Computed values

## orthorhombic HfN6Ti4 [Cmcm], Si as a dilute alloying solute
DFT (r2SCAN) results
heat of solution of silicon on the nitrogen sublattice: 3.62 eV
solution energy of Si on the N site at saturation: 6.61 eV
misfit volume of substitutional silicon on the nitrogen sublattice: 6.7 Å3